crystal & case & method & remark & result \\
\hline
AlP (F-43m) with Se on 6.25% of the P sites (1.5×10²¹ cm⁻³) & periodic array of neutral dopants, at the undoped r2SCAN lattice, no spin-orbit coupling & TASK on r2SCAN geometries & not checked against measurements & dopant-induced VB edge shift (host-core reference) -0.119 eV; remaining spectral weight at the top of the valence band 97 %; projection of the VBM state onto Se 2.6 %; energy shift of the bottom of the conduction band on doping, with the cores of the host atoms lined up -0.128 eV; Bloch spectral weight of the CB edge 100 %; CBM weight on Se 3.2 % \\
P-4m2 phase of InAlP$_2$ with cadmium substituted for 3.12% of its aluminum atoms (3.4×10²⁰ dopants per cm³) & chemically ordered alloy, periodic neutral impurities, r2SCAN lattice of the undoped host, spin-orbit coupling neglected & TASK on r2SCAN geometries & not checked against measurements & dopant-induced VB edge shift (host-core reference) 0.065 eV; remaining spectral weight at the top of the valence band 90 %; projection of the VBM state onto Cd 2.0 %; energy shift of the bottom of the conduction band on doping, with the cores of the host atoms lined up 0.026 eV; Bloch spectral weight of the CB edge 98 %; CBM weight on Cd 0.2 % \\
Nb-doped In$_2$O$_3$ (Ia-3, 4.8×10²⁰ cm⁻³, 1.56% of In sites substituted) & periodically repeated neutral dopants, site with 6 O neighbors and point symmetry 2, r2SCAN lattice constants of the pristine host, no SOC & r2SCAN meta-GGA & not checked against measurements & dopant-induced VB edge shift (host-core reference) -0.035 eV; remaining spectral weight at the top of the valence band 92 %; projection of the VBM state onto Nb 0.0 %; energy shift of the bottom of the conduction band on doping, with the cores of the host atoms lined up -0.004 eV; Bloch spectral weight of the CB edge 99 %; CBM weight on Nb 0.3 % \\
2H-MoS$_2$:O (P63/mmc, [O] = 3.7×10²⁰ cm⁻³, 1% of S sites) & neutral dopants periodically arranged in the layered bulk, cell fixed to the undoped r2SCAN+rVV10 one, spin-orbit interaction omitted & LAK on r2SCAN+rVV10 geometries & not checked against measurements & dopant-induced VB edge shift (host-core reference) 0.011 eV; remaining spectral weight at the top of the valence band 99 %; projection of the VBM state onto O 0.5 %; energy shift of the bottom of the conduction band on doping, with the cores of the host atoms lined up 0.013 eV; Bloch spectral weight of the CB edge 98 %; CBM weight on O 0.2 % \\